Na2HfI6 (space group R-3, rhombohedral) by PET-OMat-S+D3(BJ) (machine-learned potential) → Voigt–Reuss–Hill shear modulus 7.29 GPa, E_Hill 18.33 GPa, elastic modulus C11 25.65 GPa, elastic modulus C12 9.24 GPa, elastic modulus C13 6.26 GPa, elastic modulus C33 19.72 GPa
Cu8Ti2Pt (space group C2/m, monoclinic) by EAM (force field) → Voigt–Reuss–Hill shear modulus 28.73 GPa, E_Hill 78.74 GPa, max. Γ phonon freq. (computed cell) 316.1 cm^-1, ΔH_mix relative to Cu8Ti3 (C2/m) and Cu8Pt3 (C2/m) 15.90 meV/atom, ν_VRH 0.370, longitudinal wave velocity of the polycrystalline aggregate 3.841 km s⁻¹
SrPd4In (space group F-43m, cubic) by MACE-MPA-0 (machine-learned potential) → Voigt–Reuss–Hill shear modulus 27.52 GPa, E_Hill 74.83 GPa, elastic modulus C11 120.7 GPa, elastic modulus C12 72.83 GPa, elastic modulus C44 30.23 GPa, ν_VRH 0.359
CoNi2RuCu3 (space group Imm2, orthorhombic) by PET-OMat-S (machine-learned potential) → Voigt–Reuss–Hill shear modulus 67.25 GPa, E_Hill 179.2 GPa, max. Γ phonon freq. (computed cell) 259.1 cm^-1, ΔH_mix relative to CoNi3Cu3 (Imm2) and CoRu3Cu3 (Imm2) 58.13 meV/atom, ν_VRH 0.332, longitudinal wave velocity of the polycrystalline aggregate 5.326 km s⁻¹